Compound  Space group  Case  Functional  Remark  Result
HCl adsorbed on bare amorphous Al2O3  -  coverage 0.90 per nm², reacted: split into Cl (on Al) and H (on O), 1 Cl-H bond opened  HSE06-D3//r²SCAN+rVV10  not checked against measurements; one small patch, and a learned potential made the glass; other products may be lower  reactive adsorption energy E_ads vs. gas-phase adsorbate (more negative = stronger binding) -2.41 eV
calcium ruthenium arsenide CaRu2As2  I4/mmm, #139  cell and coordinates from the r²SCAN meta-GGA  DFT-PBEsol  -  (ρ₀λ)_a, constant mean free path 25.6 ×10⁻¹⁶ Ω m²; (ρ₀λ)_c, constant mean free path 14.9 ×10⁻¹⁶ Ω m²; constant-mean-free-path ρλ (harmonic mean over the three principal axes) 20.6 ×10⁻¹⁶ Ω m²